formula & symmetry & system & functional & result & measured \\
\hline
HfZnCuLiS$_4$ & P222 & uniaxial [010] strain of -1% & DFT-HSE06 & computed smallest direct gap 2.672 eV; hole mass (harmonic mean over directions) 1.369 m_e; energy relative to the unstrained cell 0.268 meV/atom; uniaxial stress, positive in tension -0.362 GPa & - \\
Cd$_6$ZnBa & P4/mmm & +2% biaxial strain in (110), no Poisson relaxation & MS-B86bl & density of states within about 0.2 eV of the Fermi level 0.476 states/eV per atom & - \\
UPt2Sn & P63/mmc & +2.4% biaxial strain in the (0001) plane, other dimensions held & BEEF-vdW & computed band gap 0.0 eV & unstrained UPt2Sn (ZrPt2Al type, P63/mmc): band gap 0 eV (a metal, no gap) \\
In$_5$Cu$_2$Ag & Cm & - & HSE12 & computed band gap 0.0 eV & - \\